Computed values

compound & symmetry & case & method & IP [eV] \\
\hline
AsSe2(110) surface & C2/m & outermost layer As, subsurface Se, from the bulk band edges & r2SCAN+rVV10 & 5.2 \\
CuTaO3(11-1) surface & C2/m & outermost layer Cu, subsurface O, from the bulk band edges & r2SCAN & 5.8 \\
Ti(CO3)2 (titanium(IV) carbonate) & P2_1/c & (011) facet, outermost layer O (out of CO), subsurface C (out of CO) and O, from the bulk band edges & HSE06 & 9.8 \\
palmierite-type Ba3Nb2O8(10-11) surface & - & outermost layer a half layer of Ba, subsurface Ba and O, from the bulk band edges & r2SCAN & 5.0 \\
B-type gadolinium pyrosilicate(001) surface & - & outermost layer O, subsurface O and O, from the bulk band edges & HSE06 & 7.9 \\
Cu2CdSiSe4(103) surface & I-42m & outermost layer Cu, subsurface Se, from the bulk band edges & r2SCAN & 5.1 \\
Ag3PO4 & I-42m & (112) surface, ending in O over Ag3P, from the bulk band edges & r2SCAN & 6.4 \\
rock-salt CsH & Fm-3m & (110) surface, ending in half a plane of CsH over CsH, from the bulk band edges & HSE06 & 3.8 \\
SrCaSn(PO4)2(001) surface & P2_1/m & outermost layer Sn, subsurface O, from the bulk band edges & r2SCAN & 6.0 \\
orthorhombic zirconium molybdate(120) surface & - & outermost layer O, subsurface O, O (out of MoO), a half layer of O, MoO, Mo (out of MoO), Zr and O, from the bulk band edges & r2SCAN & 9.1 \\
Ag2AlBO4(123) surface & I-4 & outermost layer O (out of AgO), subsurface O, BO, Al and Ag, from the bulk band edges & r2SCAN & 6.5 \\
Ca2FeMoO6 & P21/c & (001) surface, ending in 2 O over FeMo, from the bulk band edges & r2SCAN+U & 4.8 \\
Li4UO5 & I4/m & (110) surface, ending in Li over O, from the bulk band edges & r2SCAN & 5.8 \\
CrMoO4(111) surface & Cmm2 & outermost layer a half layer of Cr, subsurface O and MoO, from the bulk band edges & r2SCAN & 6.4 \\
calcium ferrite-type magnesium aluminate(100) surface & Pnma & outermost layer O, subsurface Al, from the bulk band edges & r2SCAN & 5.8 \\
La3Gd5O12(111) surface & I2_12_12_1 & outermost layer 3 O, subsurface 6 O, from the bulk band edges & r2SCAN & 5.5 \\